MoO₂(C₂H₄)Br adsorbed on the Mo(110) surface by RPBE//rev-vdW-DF2 (remark: the same calculation in rev-vdW-DF2 missed its lab check) => energy of formation from Mo(s), HBr(g), CH₄(g), H₂O(g) and H₂(g) -0.81 eV
RhO(cod) adsorbed on Rh(211), cod: 1,5-cyclooctadiene by RPBE//rev-vdW-DF2 (remark: the same calculation in rev-vdW-DF2 missed its lab check) => formation energy relative to Rh(s), CH₄(g), H₂O(g) and H₂(g) 9.37 eV
CCHCCHCHCC adsorbed on Ru(0001) precovered with 7.9 O per nm², 1.02 nm² cell by r2SCAN+rVV10//rev-vdW-DF2 (remark: the same calculation in rev-vdW-DF2 missed its lab check on clean surfaces) => formation energy (reference species: CH₄(g), H₂(g)) 10.35 eV, change in adsorption energy relative to the clean surface (positive = weaker binding) 2.49 eV
an O vacancy near the interface of amorphous Al2O3 on amorphous InGa3Zn2O8, 1.2 Å into the amorphous Al2O3 from interface 1, at a site bonded to 2 Al + 1 Ga, Fermi level at the VBM of amorphous InGa3Zn2O8, against O2 molecules by r2SCAN (remark: one site in one model; includes a wider rearrangement of the stack; not converged with the cell's size; not checked against measurements) => formation energy of the defect with charge q = +1 3.60 eV
CCHCO adsorbed on Ir(211) by optB88-vdW//rev-vdW-DF2 (remark: the same calculation in rev-vdW-DF2 missed its lab check) => formation energy relative to CH₄(g), H₂O(g) and H₂(g) 3.18 eV
Mo/N-terminated β-Mo₂N(001) with adsorbed MoNI₃ by optB88-vdW//rev-vdW-DF2 (remark: the same calculation in rev-vdW-DF2 missed its lab check; the program warned about an electronic state; some starts fell apart, so it may be short-lived) => formation energy relative to Mo(s), HI(g), NH₃(g) and H₂(g) -6.12 eV
CH3CH2C(O)CCHCHCH adsorbed on Co(0001) by optB88-vdW//rev-vdW-DF2 (remark: the same calculation in rev-vdW-DF2 missed its lab check) => formation energy relative to CH₄(g), H₂O(g) and H₂(g) 6.28 eV
O at an interstitial site in amorphous InGaZnO₄ formed by cooling at 270 K/ps, at a site where it rests at charge 0 as a peroxide ion, with O bonded to Zn at 2.00 Å, In at 2.09 Å, and O bonded to In at 2.12 Å, Zn at 2.27 Å, Zn at 2.32 Å, Fermi level at the conduction band minimum, against ½O2 by r2SCAN (remark: a learned potential made the glass; not checked against measurements, and a related check on crystals missed; one site in one model; the holes would rather be in the valence band) => formation energy at charge 0 0.67 eV
CH₂C(O)CHC(CH)O adsorbed on the Pt(111) surface by optB88-vdW//rev-vdW-DF2 (remark: the same calculation in rev-vdW-DF2 missed its lab check) => formation energy relative to CH₄(g), H₂O(g) and H₂(g) 5.97 eV
N_O defect in a-In-Zn-O (In/Zn = 2/1), mean over sites, Fermi level at the conduction band minimum, against ½N₂ and ½O₂ by HSE06 (relaxed in HSE06) (remark: a learned potential made the glass; not checked against measurements, and a related check on crystals missed) => formation energy at charge +1 4.87 eV, formation energy at charge 0 4.73 eV, formation energy at charge -1 4.32 eV
CHC adsorbed on Si-terminated C54-TiSi2(111) by RPBE//rev-vdW-DF2 (remark: the same calculation in rev-vdW-DF2 missed its lab check) => formation energy (reference species: CH₄(g), H₂(g)) 3.68 eV
chlorine interstitial (Cl_i) in amorphous In-Zn oxide with In:Zn = 1:1, at a site where it rests at charge -1 as a chloride ion, with Cl bonded to In at 2.51 Å, Zn at 2.57 Å, Zn at 2.69 Å, Zn at 2.75 Å, Fermi level at the conduction band minimum, against ½Cl2 by DD-PBE0 (remark: a learned potential made the glass; not checked against measurements; one site in one model) => formation energy at charge -1 -0.19 eV
Co(CH₃NC(CH₃)NCH₂) adsorbate on CoSi₂(110) with mixed Co/Si termination by r2SCAN+rVV10//rev-vdW-DF2 (remark: the same calculation in rev-vdW-DF2 missed its lab check) => formation energy relative to Co(s), CH₄(g), NH₃(g) and H₂(g) 2.82 eV
interstitial O in amorphous In-Ga-Zn oxide (In:Ga:Zn = 5:1:3), at a site where it rests at charge 0 as a peroxide ion, with O bonded to Ga at 1.87 Å, In at 2.20 Å, and O bonded to Zn at 1.98 Å, Zn at 2.07 Å, Fermi level at the conduction band minimum, against ½O2 by HSE06 (relaxed in HSE06) (remark: a learned potential made the glass; not checked against measurements, and a related check on crystals missed; one site in one model) => formation energy at charge 0 1.11 eV, formation energy at charge -1 0.80 eV, formation energy at charge -2 0.03 eV
OH on the mixed aluminum/cobalt-terminated CoAl (110) surface by optB88-vdW//rev-vdW-DF2 (remark: the same calculation in rev-vdW-DF2 missed its lab check) => formation energy (reference species: H₂O(g), H₂(g)) -0.92 eV
N on O's site in amorphous In-Ga-Zn oxide (In:Ga:Zn = 4:1:1), at an O site originally bonded to In at 2.05 Å, In at 2.18 Å, In at 2.26 Å, In at 2.46 Å, Fermi level at the conduction band minimum, against ½N2 and ½O2 by r2SCAN (remark: a learned potential made the glass; not checked against measurements, and a related check on crystals missed; one site in one model) => formation energy at charge +1 5.03 eV, formation energy at charge -1 4.74 eV